rhombohedral Pb4SnS4Se (R3m, no. 160); SevenNet-l3i5 (machine-learned potential); Hill shear modulus 22.80 GPa; VRH-averaged elastic modulus E 59.51 GPa; elastic stiffness constant C11 80.08 GPa; elastic stiffness constant C12 32.61 GPa; elastic stiffness constant C13 40.94 GPa; elastic stiffness constant C33 68.92 GPa
monoclinic Sr5MgO6 (C2/m, no. 12); DFT-PBEsol; Hill shear modulus 56.67 GPa; VRH-averaged elastic modulus E 142.3 GPa; polycrystalline Poisson's ratio ν (Hill average) 0.256; polycrystalline longitudinal sound velocity 5.910 km s⁻¹; S-wave velocity of the polycrystalline material 3.385 km s⁻¹
tetragonal SrBe2As2 (I4/mmm, no. 139); PET-MAD-S 1.6 (machine-learned potential); Hill shear modulus 36.99 GPa; VRH-averaged elastic modulus E 92.98 GPa; elastic stiffness constant C11 170.5 GPa; elastic stiffness constant C12 8.70 GPa; elastic stiffness constant C13 22.05 GPa; elastic stiffness constant C33 129.0 GPa
AlPO4 (Cmcm); DFT-PBEsol; Hill shear modulus 96.15 GPa; VRH-averaged elastic modulus E 230.4 GPa; polycrystalline Poisson's ratio ν (Hill average) 0.198; polycrystalline longitudinal sound velocity 8.571 km s⁻¹; S-wave velocity of the polycrystalline material 5.259 km s⁻¹ [observed: AlPO4 (berlinite, P3121): shear modulus = 33 GPa (single crystal, 298 K, isotropic average); AlPO4 (α-quartz type, P3121): Poisson's ratio = 0.09 (298 K, Hill average from single-crystal constants, ultrasonic pulse), longitudinal speed of sound = 5.29 km/s (298 K, Hill average from single-crystal constants, ultrasonic pulse), transverse speed of sound = 3.55 km/s (298 K, Hill average from single-crystal constants, ultrasonic pulse)]
orthorhombic Ir6Cd3Al2Ga (Cmmm, no. 65); PET-OMat-S (machine-learned potential); Hill shear modulus 83.43 GPa; VRH-averaged elastic modulus E 217.2 GPa; ω_max(Γ) of the simulation cell 336.3 1/cm; mixing enthalpy with respect to P4/mmm Ir2CdAl and P4/mmm Ir2CdGa 0.643 meV per atom; polycrystalline Poisson's ratio ν (Hill average) 0.301; polycrystalline longitudinal sound velocity 4.513 km s⁻¹
rhombohedral Ga3AlAs3Sb (R3m, no. 160); DFT-PBEsol; Hill shear modulus 37.50 GPa; VRH-averaged elastic modulus E 94.12 GPa; elastic stiffness constant C11 119.9 GPa; elastic stiffness constant C12 39.40 GPa; elastic stiffness constant C13 31.85 GPa; elastic stiffness constant C33 130.3 GPa
Mg2Ga2O5 (R3m); MACE-MPA-0+D3(BJ) (machine-learned potential); Hill shear modulus 45.60 GPa; VRH-averaged elastic modulus E 124.7 GPa; elastic stiffness constant C11 222.2 GPa; elastic stiffness constant C12 162.7 GPa; elastic stiffness constant C13 98.72 GPa; elastic stiffness constant C33 251.9 GPa
monoclinic Mg4ZnCdO6 (C2/m, no. 12); DFT-PBEsol; Hill shear modulus 90.22 GPa; VRH-averaged elastic modulus E 227.3 GPa; ω_max(Γ) of the simulation cell 552.9 1/cm; mixing enthalpy with respect to Immm Mg2CdO3 and Immm Mg2ZnO3 7.013 meV per atom; polycrystalline Poisson's ratio ν (Hill average) 0.260; polycrystalline longitudinal sound velocity 7.386 km s⁻¹
hexagonal Nb2AuC (P63/mmc, no. 194); PET-OMAD-S (machine-learned potential); Hill shear modulus 73.52 GPa; VRH-averaged elastic modulus E 195.2 GPa; elastic stiffness constant C11 277.4 GPa; elastic stiffness constant C12 124.8 GPa; elastic stiffness constant C13 148.7 GPa; elastic stiffness constant C33 308.6 GPa
YIn4P5 (I-4m2); PET-OMat-S (machine-learned potential); Hill shear modulus 17.67 GPa; VRH-averaged elastic modulus E 48.02 GPa; elastic stiffness constant C11 96.93 GPa; elastic stiffness constant C12 25.99 GPa; elastic stiffness constant C13 45.63 GPa; elastic stiffness constant C33 82.42 GPa
monoclinic Fe2Pt3Co (C2/m, no. 12); EAM (force field); Hill shear modulus 59.60 GPa; VRH-averaged elastic modulus E 164.0 GPa; polycrystalline Poisson's ratio ν (Hill average) 0.376; polycrystalline longitudinal sound velocity 4.291 km s⁻¹; S-wave velocity of the polycrystalline material 1.913 km s⁻¹; ΘD (elastic) 274.4 K
rhombohedral Ga2AlB2Sb5 (R3m, no. 160); DFT-PBEsol; Hill shear modulus 37.06 GPa; VRH-averaged elastic modulus E 93.15 GPa; elastic stiffness constant C11 111.3 GPa; elastic stiffness constant C12 37.96 GPa; elastic stiffness constant C13 33.10 GPa; elastic stiffness constant C33 146.7 GPa
ScCuSnS3 (Cmc21); SevenNet-0+D3(BJ) (machine-learned potential); Hill shear modulus 28.12 GPa; VRH-averaged elastic modulus E 71.83 GPa; polycrystalline Poisson's ratio ν (Hill average) 0.277; polycrystalline longitudinal sound velocity 4.410 km s⁻¹; S-wave velocity of the polycrystalline material 2.449 km s⁻¹; ΘD (elastic) 303.9 K
monoclinic Sr2Mg2Au2Si3Ge (C2, no. 5); PET-OMat-S (machine-learned potential); Hill shear modulus 42.23 GPa; VRH-averaged elastic modulus E 104.1 GPa; ω_max(Γ) of the simulation cell 387.5 1/cm; mixing enthalpy with respect to I-4m2 SrMgAuSi2 and I-4m2 SrMgAuGe2 -0.712 meV per atom; polycrystalline Poisson's ratio ν (Hill average) 0.232; polycrystalline longitudinal sound velocity 4.457 km s⁻¹
AgZrZnSn (Pmmm); PET-MAD-S 1.6 (machine-learned potential); Hill shear modulus 43.98 GPa; VRH-averaged elastic modulus E 114.8 GPa; polycrystalline Poisson's ratio ν (Hill average) 0.305; polycrystalline longitudinal sound velocity 4.307 km s⁻¹; S-wave velocity of the polycrystalline material 2.282 km s⁻¹; ΘD (elastic) 285.4 K
trigonal Zr2TiVN4 (P3m1, no. 156); PET-OMat-S (machine-learned potential); Hill shear modulus 105.4 GPa; VRH-averaged elastic modulus E 276.2 GPa; elastic stiffness constant C11 424.9 GPa; elastic stiffness constant C12 133.2 GPa; elastic stiffness constant C13 143.5 GPa; elastic stiffness constant C33 493.7 GPa
orthorhombic Zr3MoN4 (Pmm2, no. 25); PET-OMat-S (machine-learned potential); Hill shear modulus 133.8 GPa; VRH-averaged elastic modulus E 341.6 GPa; polycrystalline Poisson's ratio ν (Hill average) 0.277; polycrystalline longitudinal sound velocity 7.516 km s⁻¹; S-wave velocity of the polycrystalline material 4.175 km s⁻¹; ΘD (elastic) 613.1 K
monoclinic ordered Ta0.5Nb0.5W (P2/m, no. 10); SevenNet-0 (machine-learned potential); Hill shear modulus 42.94 GPa; VRH-averaged elastic modulus E 121.9 GPa; polycrystalline Poisson's ratio ν (Hill average) 0.419; polycrystalline longitudinal sound velocity 4.454 km s⁻¹; S-wave velocity of the polycrystalline material 1.662 km s⁻¹; ΘD (elastic) 217.8 K
YSc2Rh3Ni6 (C2/m); PET-OMat-S (machine-learned potential); Hill shear modulus 58.03 GPa; VRH-averaged elastic modulus E 153.3 GPa; ω_max(Γ) of the simulation cell 263.2 1/cm; mixing enthalpy with respect to P4/mmm ScRhNi2 and P4/mmm YRhNi2 7.466 meV per atom; polycrystalline Poisson's ratio ν (Hill average) 0.321; polycrystalline longitudinal sound velocity 5.160 km s⁻¹
trigonal HgZnSeTe (P3m1, no. 156); PET-OMat-S (machine-learned potential); Hill shear modulus 13.37 GPa; VRH-averaged elastic modulus E 36.14 GPa; elastic stiffness constant C11 58.21 GPa; elastic stiffness constant C12 31.45 GPa; elastic stiffness constant C13 27.34 GPa; elastic stiffness constant C33 77.00 GPa
HgZn3SeS3 (Pmm2); PET-OMat-S (machine-learned potential); Hill shear modulus 27.28 GPa; VRH-averaged elastic modulus E 71.13 GPa; ω_max(Γ) of the simulation cell 305.7 1/cm; polycrystalline Poisson's ratio ν (Hill average) 0.303; polycrystalline longitudinal sound velocity 4.288 km s⁻¹; S-wave velocity of the polycrystalline material 2.278 km s⁻¹
CaAuP (P63/mmc); PET-OMAD-S (machine-learned potential); Hill shear modulus 39.48 GPa; VRH-averaged elastic modulus E 100.4 GPa; elastic stiffness constant C11 169.9 GPa; elastic stiffness constant C12 72.93 GPa; elastic stiffness constant C13 37.03 GPa; elastic stiffness constant C33 83.01 GPa
tetragonal Hf2NbSi (P4/mmm, no. 123); PET-OMAD-S (machine-learned potential); Hill shear modulus 45.12 GPa; VRH-averaged elastic modulus E 121.2 GPa; elastic stiffness constant C11 165.6 GPa; elastic stiffness constant C12 133.1 GPa; elastic stiffness constant C13 88.90 GPa; elastic stiffness constant C33 208.6 GPa
orthorhombic TaRhIrAl (Pmmm, no. 47); MACE-MPA-0 (machine-learned potential); Hill shear modulus 79.03 GPa; VRH-averaged elastic modulus E 215.7 GPa; polycrystalline Poisson's ratio ν (Hill average) 0.364; polycrystalline longitudinal sound velocity 5.160 km s⁻¹; S-wave velocity of the polycrystalline material 2.383 km s⁻¹; ΘD (elastic) 324.0 K
rhombohedral Sr2AuAl (R3m, no. 160); PET-OMat-S (machine-learned potential); Hill shear modulus 8.68 GPa; VRH-averaged elastic modulus E 22.62 GPa; elastic stiffness constant C11 44.42 GPa; elastic stiffness constant C12 21.43 GPa; elastic stiffness constant C13 10.74 GPa; elastic stiffness constant C33 19.06 GPa
cubic Cs2NaCdF6 (Fm-3m, no. 225); DFT-r2SCAN; Hill shear modulus 19.91 GPa; VRH-averaged elastic modulus E 51.17 GPa; polycrystalline Poisson's ratio ν (Hill average) 0.285; polycrystalline longitudinal sound velocity 3.704 km s⁻¹; S-wave velocity of the polycrystalline material 2.031 km s⁻¹; ΘD (elastic) 258.6 K
orthorhombic GdNi4Sn (Cmmm, no. 65); PET-OMat-S (machine-learned potential); Hill shear modulus 58.38 GPa; VRH-averaged elastic modulus E 151.8 GPa; polycrystalline Poisson's ratio ν (Hill average) 0.300; polycrystalline longitudinal sound velocity 4.728 km s⁻¹; S-wave velocity of the polycrystalline material 2.526 km s⁻¹; ΘD (elastic) 337.3 K
trigonal ZnHg5S2Te4 (P3m1, no. 156); MACE-MPA-0 (machine-learned potential); Hill shear modulus 15.21 GPa; VRH-averaged elastic modulus E 40.32 GPa; elastic stiffness constant C11 63.49 GPa; elastic stiffness constant C12 28.91 GPa; elastic stiffness constant C13 22.62 GPa; elastic stiffness constant C33 71.09 GPa
Ti2NbAl5 (Pmmm); MACE-MPA-0 (machine-learned potential); Hill shear modulus 72.12 GPa; VRH-averaged elastic modulus E 183.6 GPa; polycrystalline Poisson's ratio ν (Hill average) 0.273; polycrystalline longitudinal sound velocity 7.435 km s⁻¹; S-wave velocity of the polycrystalline material 4.157 km s⁻¹; ΘD (elastic) 545.7 K
TiMnCoGe (F-43m); PET-OMat-S (machine-learned potential); Hill shear modulus 115.8 GPa; VRH-averaged elastic modulus E 290.4 GPa; elastic stiffness constant C11 354.3 GPa; elastic stiffness constant C12 118.5 GPa; elastic stiffness constant C44 114.3 GPa; polycrystalline Poisson's ratio ν (Hill average) 0.255
hexagonal KAlGe (P-6m2, no. 187); MACE-MPA-0 (machine-learned potential); Hill shear modulus 20.17 GPa; VRH-averaged elastic modulus E 50.06 GPa; elastic stiffness constant C11 87.39 GPa; elastic stiffness constant C12 32.73 GPa; elastic stiffness constant C13 10.92 GPa; elastic stiffness constant C33 38.59 GPa
tetragonal Sr2IrGaN (P4/mmm, no. 123); SevenNet-l3i5 (machine-learned potential); Hill shear modulus 28.07 GPa; VRH-averaged elastic modulus E 73.61 GPa; elastic stiffness constant C11 84.10 GPa; elastic stiffness constant C12 20.20 GPa; elastic stiffness constant C13 49.50 GPa; elastic stiffness constant C33 294.5 GPa